First-principles data

Q: What does GFN1-xTB (tight binding) give for ReMoW2S8 (P-6m2) (remark: doubtful: it relaxed to a cell whose proportions differ from the given one's by over 8%)?
A: The volume is 17.3 Å³ per atom.

Q: What does MEAM (force field) give for NiCo5Fe6 (Pmmm)?
A: The lowest optical phonon at the zone centre (negative if imaginary) is 98.90 cm⁻¹.

Q: What does MACE-MPA-0 (machine-learned potential) give for AlZnCo (F-43m)?
A: The lowest optical phonon at the zone centre (negative if imaginary) is 192.7 cm⁻¹.

Task: estimate the GGA-PBEsol result for TiSi3O8 (Cmmm) (-2.4% biaxial strain in the (100) plane).
Answer: electron effective mass 1.64 electron masses

Q: What does PET-OMAD-S (machine-learned potential) give for TiZrHf2Si4 (Pm) (-0.75% biaxial strain in the (100) plane)?
A: The energy relative to the unstrained cell is 1.741 meV/atom and the mean in-plane stress, positive in tension is -2.313 GPa.

Task: estimate the PET-OMat-S+D3(BJ) (machine-learned potential) result for Ga3B2NP4 (R3m) (+2.25% shear strain between [0001] and [11-20]).
Answer: energy relative to the unstrained cell 1.345 meV/atom and shear stress 1.356 GPa

Q: What does r²SCAN give for SnMgS3 (P1) (on the lattice of MgTiS3)?
A: The theoretical smallest direct gap is 1.600 eV.

Task: estimate the PBE+D3(BJ) result for ZrHf2S6 (P-3m1) (+1.5% uniaxial strain along [1-100], other dimensions held).
Answer: lowest optical phonon at the zone centre (negative if imaginary) 21.00 cm⁻¹, mean electronic relative permittivity 9.137 and long-wavelength refractive index (mean over directions) 3.023

Task: estimate the GGA-PBE result for ScAlN2 (R-3m) (+1% biaxial strain in the (0001) plane).
Answer: volume 10.2 Å³ per atom

Q: What does MEAM (force field) give for Fe3Mn2 (Fmmm)?
A: The volume is 12.0 Å³ per atom.

Q: What does GGA-PBE give for Zn4S3O (P3m1) (-2% biaxial strain in the (0001) plane) (remark: doubtful: it includes the strain energy of another functional's geometry)?
A: The energy relative to the unstrained cell is 18.17 meV/atom.

Task: estimate the PET-OMat-S (machine-learned potential) result for In3Ag3Mg2 (P-6m2) (-2.4% biaxial strain in the (0001) plane).
Answer: energy relative to the unstrained cell 4.099 meV/atom and mean in-plane stress, positive in tension -1.421 GPa

Q: What does SevenNet-0 (machine-learned potential) give for Al6Ni2Co (P-3m1)?
A: The lowest optical phonon at the zone centre (negative if imaginary) is 101.8 cm⁻¹.

Task: estimate the HSE06@PBE result for In2GeSiO7 (Cm) (+3.6% biaxial strain in the (001) plane).
Answer: theoretical smallest direct gap 3.895 eV

Q: What does GGA-PBE give for SnTiPb2O6 (Pmm2) (+1.5% biaxial strain in the (100) plane, other dimensions held)?
A: The mean distance to the nearest neighbour is 2.072 Å, the shortest distance from Sn to its first shell of neighbours is 2.033 Å and the longest distance from Sn to its first shell of neighbours is 2.309 Å.

Q: What does GGA-PBEsol give for In2Sc4YN7 (Cm)?
A: The shortest distance from In to its first shell of neighbours is 2.239 Å and the longest distance from In to its first shell of neighbours is 2.372 Å.